DFT results

Crystal & Space group & System & Functional & Remark & Result & measured \\
\hline
CsCl-type rubidium iodide(110) surface & No. 221 & d$_{slab}$ = 18.5 Å & HSE06 & - & computed E$_{gap}$ 4.22 eV & bulk RbI (rocksalt, Fm-3m): band gap 6.1 eV \\
2-MnP4 & P-1 & Fe substituting for Mn, 25% Fe & WC & doubtful: the moment doesn't fit the electron count, so bands are partly filled on this k-mesh & total magnetization of the cell 0.897 Bohr magnetons; largest local magnetic moment (spin contribution) 0.597 Bohr magnetons & - \\
Sb2 Se1 Te2 & No. 160 & ultrathin sheet, 2-layer slab & r²SCAN+rVV10 & doubtful & electron affinity χ 3.99 eV & - \\
Li7 Sn2 & No. 65 & neutral Li monovacancy (VLi) (site 1 of 6), 36-atom host supercell & PBEsol & - & mean outward displacement of first-shell atoms from the defect site -0.191 Å; maximum change in position of a host atom 0.319 Å & - \\
Ga4AlAs4Sb & P1 & - & PBEsol & - & computed max. energy gap near E$_F$ 0.310 eV; computed HOMO-LUMO energy gap ΔE$_{HL}$ 0.310 eV & - \\
stishovite (silica) & - & (110) slab, d$_{slab}$ = 9.0 Å & BKS (force field) & - & specific surface energy 2.99 J m-2 & SiO2 (phase not stated): mean surface energy 0.287 J/m² (surface free energy in vacuo) \\
silicon-I(111) surface & - & 6.3 Å thick hydrogen-passivated film & HSE06 & - & ionization energy 5.34 eV & - \\
Al1 As2 Ga2 Sb1(010) surface & No. 8 & d$_{slab}$ = 6.3 Å & PBEsol+D3 & - & electron affinity χ 4.71 eV & - \\
In2Ga3AlN6 & P3m1 & Pb substituting for In (site 2 of 2), 1 in 8 & PBE+D3(BJ) & doubtful & total magnetization of the cell 0.125 Bohr magnetons; largest local magnetic moment (spin contribution) 0.028 Bohr magnetons & - \\
Mg1 Mn1 S2 & No. 8 & - & PBE & not the ground state & lattice parameter along the a axis 6.297 Å; cell parameter along the b axis 3.637 Å; unit cell dimension c 6.631 Å; calculated density 3.300 g/cm³; avg. NN distance r$_{NN}$ 2.600 Å; interaxial angle β in the conventional cell 108.2 ° & - \\
Bi1 Sb3 Se3 Te3 & No. 8 & ultrathin sheet, 2-layer slab & HSE06 & doubtful: the step to a band edge, which was taken from another method's bands, may not hold here & computed min. direct gap 0.302 eV & - \\
ordered Si$_{0.5}$Ge$_{0.5}$ & No. 164 & Ga incorporated on the Si sublattice (GaSi) (next to 4 Si), biaxial ε$_∥$ = -1.2% on (0001), doping level 1/16 & PBE & - & substitution energy 0.24 eV & - \\